Computed values

crystal & space group & system & theory & remark & result \\
\hline
a-InGaZnO (In:Ga:Zn = 4:1:1) & - & O atom (bonded to 2 In, 1 Ga and 1 Zn at 1.87 to 2.24 Å), quenched structure 4, no defects & LAK on r2SCAN geometries & such values missed their lab check; a learned potential made the glass & nuclear quadrupole coupling constant C_Q of ¹⁷O 1.90 MHz \\
amorphous SiO2 film surface with an areal OH density of 4.1/nm² & - & tricarbonyl(trimethylenemethane)ruthenium adsorbed, cell footprint 1.45 nm² & transition-state theory on HSE06-D3(BJ)//r2SCAN+rVV10 & not checked against measurements; one patch of a glass that a learned potential made; the reference surface relaxed to a lower form; the slab has a lower form & activation energy for molecular desorption from the Arrhenius equation at 250 °C 0.82 eV; decadic logarithm of the molecular desorption rate constant in s⁻¹ at 150 °C 7.9; decadic logarithm of the molecular desorption rate constant in s⁻¹ at 250 °C 9.8; decadic logarithm of the molecular desorption rate constant in s⁻¹ at 350 °C 11.0; decadic logarithm of the molecular desorption rate constant in s⁻¹ at 450 °C 11.9 \\
underdense amorphous InGaZnO4 of density 5.24 g/cm³ & - & O atom (neighbours Ga at 1.86 Å (which has 4 O), Ga at 1.92 Å (5 O), In at 2.09 Å (4 O); 2.96 Å from the defect) at an O vacancy holding one H (charge +1; as H on metal; the missing O was bonded to 2 In and 2 Zn; nearest metals Zn at 1.7 Å, In at 2.3 Å, Zn at 2.4 Å, In at 2.8 Å and Zn at 4.3 Å) & r²SCAN & not checked against measurements; a learned potential made the glass; includes a lasting rearrangement of the glass; without the cell's charged background, about 0.2 eV higher per unit of positive charge; with the core hole its sign may differ & ΔE_B(O 1s, initial state) with respect to the pristine-film O average -0.39 eV; initial-state contribution to the O 1s binding energy shift, referenced to the same atom with no defect present -1.51 eV \\
hcp Ru Σ13 (31-40)[0001] symmetric tilt grain boundary containing Al & - & solute coverage of one atom per 0.83 nm² & GGA-PBEsol & only its sign in r2SCAN was checked against measurements & ΔW_sep per solute atom (Rice-Wang), as-cleaved solute site, negative for embrittlement -0.47 eV \\
isolated neutral K–I atom pair & - & lowest of the calculated electronic states & scalar-relativistic r2SCAN & - & E(next) − E(lowest) for the electron configurations found at R = 1 Å 0.75 eV; E(next) − E(lowest) for the electron configurations found at R = 1.1 Å 0.62 eV; E(next) − E(lowest) for the electron configurations found at R = 1.2 Å 0.54 eV; E(next) − E(lowest) for the electron configurations found at R = 1.3 Å 0.25 eV; E(next) − E(lowest) for the electron configurations found at R = 1.4 Å 0.50 eV; E(next) − E(lowest) for the electron configurations found at R = 1.5 Å 0.90 eV \\
SiH2Cl2 adsorbed on germanium (100)-(2×1) terminated with one Cl per dimer atom & - & molecularly adsorbed at 0.78 per nm² & rev-vdW-DF2//r2SCAN+rVV10 & not checked against measurements & adsorption energy, defined as E(adsorbate/surface) − E(surface) − E(free adsorbate) -0.22 eV \\
COH(a) → OH(a) + C(a) on the Si-terminated (111) face of the C54 polymorph of TiSi2 & - & - & harmonic transition-state theory on RPBE//rev-vdW-DF2 & - & log10 k_fwd (s⁻¹) at 200 °C 9.8; log10 k_fwd (s⁻¹) at 300 °C 10.2; log10 k_fwd (s⁻¹) at 400 °C 10.6 \\
fluorinated monoclinic HfO2(-111), with 18.3 F per nm² & - & ligand transfer F* + BCl3 → Cl* + BFCl2, which hands Cl to a top Hf atom (originally bonded to 5 F and 3 O; already with 2 Cl in place of as many F; already 2.8 Å from its original site), 1.31 nm² cell & RPBE//r2SCAN+rVV10 & r2SCAN+rVV10 missed its lab check on barriers; a higher saddle may lie on the way; other bonds change too; the starting surface has a lower form; the surface is metastable, as it has a lower form & energy barrier from the adsorbed state -0.17 eV; maximum energy climb along the path through desorption, from any state to a later one 1.14 eV \\
Zn(C2H5)2* + MoOF4* → Zn(C2H5)2F* + MoOF3* on Mo(110) & - & - & optB88-vdW//rev-vdW-DF2 & the same calculation in rev-vdW-DF2 missed its lab check; the barrier may be too low, as DFT didn't follow the whole path & activation energy relative to the separately adsorbed reactants 0.30 eV \\
Ba-doped polar orthorhombic HfO2 (Pca2₁) with Ba on 3.12% of cation sites and charge-compensating vacancies on 1.56% of O sites & - & (111) layer, +1% biaxial strain, one quasi-random Hf31BaO63 structure, lowest polarization-inversion path found with no constraint on the path, 32 formula units & GGA-PBEsol & not checked against measurements & switching barrier E_b 52.3 meV per formula unit \\
a-Si3N4 surface bearing 4.3 NH2 groups and 4.3 NH groups per nm² & - & trihydrido(trimethylamine)aluminium adsorbed, cell footprint 1.16 nm² & r2SCAN+rVV10 & not checked against measurements; one patch of a glass that a learned potential made; the slab has a lower form & adsorption energy for molecular (undissociated) adsorption, negative if favourable -1.09 eV \\
conversion of aqueous [Co(H2O)6]²⁺ to [Co(CH3S)(H2O)5]⁺ by uptake of CH3S⁻ and loss of H2O & - & ligand, in any protonation state: methanethiolate & ωB97M-V/C-PCM//B3LYP-D4 with no outer waters & the same calculation in ωB97M-V/SMD missed its lab check & log10 of the stability constant at 25 °C 12.6 \\
gas-phase dissociative ionization e⁻ + Co(NMe2) → Co + NMe2⁺ + 2 e⁻ & - & - & ωB97M-V//ωB97X-D3(BJ) & not checked against measurements; a ground state's spin is unsure; spin-contaminated; the ion is taken intact, though it has a lower isomer & reaction threshold energy from thermochemistry at 0 K 11.24 eV \\
substitutional N at the O site in a-InGaZnO with In:Ga:Zn = 2:1:2 & - & site-averaged & HISS & a learned potential made the glass; not checked against measurements, and a related check on crystals missed; a single hole may be bound too weakly & (0/+1) charge transition level below the CBM 1.11 eV; (-1/0) charge transition level below the CBM 1.06 eV; (0/+1) charge transition level above the VBM 2.12 eV; (-1/0) charge transition level above the VBM 2.16 eV \\
B4 zinc monoxide & - & Cd substitutional on Zn, atoms exchanged with reservoirs of the pure elements & HSE & not checked against measurements & formation energy ΔE_f with the Fermi level at the center of the bandgap 1.35 eV; favoured charge state with the Fermi energy at the middle of the band gap 0.00 e; ΔE_f(q = 0) with the Fermi energy at the VBM 1.35 eV \\
the aqueous cleavage of the In-N bond of [In(OH)3-NH2]⁻ (a cluster model of InN in an alkali) by HF with H3O⁺ & - & 3 further explicit waters, etchant at 1 mol/L, its parts already together, a path on which the metal first binds the new group & r2SCAN-D4/SMD//B3LYP-D4 & this method missed its lab check; includes the metal's uptake of water; the metal may hold too few waters & Gibbs free energy of the reactant complex relative to the separated reactants at 25 °C -175.3 kJ mol⁻¹; ΔG of TS1 for In-F bond formation at 25 °C with respect to the separate reactants -146.3 kJ mol⁻¹; relative free energy of the pre-cleavage intermediate carrying a new non-aqua ligand on the metal (25 °C, sum of isolated reactants set to zero) -180.2 kJ mol⁻¹; G(TS2) − G(separated reactants) for the In–N bond-breaking step at 25 °C -131.3 kJ mol⁻¹; Gibbs free energy of the product complex relative to the separated reactants at 25 °C -161.7 kJ mol⁻¹ \\
gaseous IrClBr⁺ & - & quintet, cation of: bromochloroiridium & PBE0-D3(BJ)//ωB97X-D3(BJ) & a ground state's spin is unsure & electronic energy difference (triplet minus quintet) 0.26 eV \\
Mo5Si3(110) surface reaction of H2O* with O* to yield 2 OH* (terminating layer Si) & - & - & optB88-vdW//rev-vdW-DF2 & not checked against measurements & surface reaction energy ΔE, each adsorbate in its own cell -0.40 eV \\
a-InGaZnO (In:Ga:Zn = 1:4:1) & - & Ga atom (neighbours O at 1.85, 1.86, 1.86 and 1.87 Å; nearest metal Ga at 3.09 Å; 2.93 Å from the defect) at interstitial H (charge 0; as H on metal; nearest metals Zn at 1.7 Å, Zn at 1.8 Å, Ga at 2.9 Å, Ga at 3.0 Å and In at 3.1 Å) & LAK on r2SCAN geometries & a learned potential made the glass; the structure isn't a minimum in HSE06; this form is never the stable one in HSE06 & s-channel spin population in the atom's projector augmented-wave sphere -0.002 electrons; p-electron spin moment of the atom within its PAW sphere -0.003 electrons; n_d↑ − n_d↓ in the atom's PAW sphere 0.000 electrons \\
am-Al2O3 with a surface OH concentration of 7.2 per nm² & - & C atom (bonded to H, C and N; one of 2 alike) of intact adsorbed 1,3-dimethylimidazol-2-ylidene, surface concentration Γ = 0.90 nm⁻² & r2SCAN+rVV10 & one small patch, and a learned potential made the glass; the surface is metastable, as it has a lower form & C-H bond distance 1.08 Å; r(C-C) 1.35 Å; C-N bond distance 1.37 Å; height along the surface normal, measured from the adsorbate-free slab's topmost heavy atom 2.5 Å \\
clean Ir(111) & - & C atom (bonded to O and 2 C) of intact adsorbed acetone, surface concentration Γ = 0.98 nm⁻² & RPBE ΔSCF on r2SCAN+rVV10 geometries & not checked against measurements & core-level C 1s binding-energy shift (relative to C bonded to O and 2 C in gaseous acetone, after adding the adsorbate-free surface's work function) -2.36 eV \\
RhAl (rhodium aluminide) & No. 221 & C interstitial migration, rate-limiting transition state for 3D diffusion, C with 4 Al and 2 Rh neighbors & r²SCAN & - & d_min(C-Al) 1.94 Å; d_min(C-Rh) 1.94 Å; d(C–nearest ideal Rh site) 1.58 Å; jump length of C 1.49 Å \\
3C-SiC (F-43m) with Sb on 3.12% of the C sites (1.5×10²¹ cm⁻³) & - & periodic array of neutral dopants, at the undoped r2SCAN lattice, no spin-orbit coupling & TASK on r2SCAN geometries & the same calculation in HSE06 missed its lab check & theoretical shift in band-gap energy when the undoped host is given as many electrons, balanced by a uniform positive background charge -0.045 eV; conductivity effective mass of the undoped host with an equal electron concentration in jellium 0.346 m_0; unscreened free-carrier plasma energy of the undoped crystal with as many electrons and a uniform neutralising background 2.45 eV \\
initially bare GaN(10-10), after adsorbing 3.0 HF per nm² & - & 0.99 nm² cell & r2SCAN+rVV10 & - & average Bader charge, before surface modification, on surface Ga atoms that receive 1 added F 1.55 e; Q_Bader (mean, after modification) of surface Ga bonded to 1 added F 1.80 e; d_bb(Ga–N), mean over intact back bonds, before modification, surface Ga bonded to 1 added F 1.867 Å; d_bb(Ga–N), mean over intact back bonds, after modification, surface Ga bonded to 1 added F 1.936 Å \\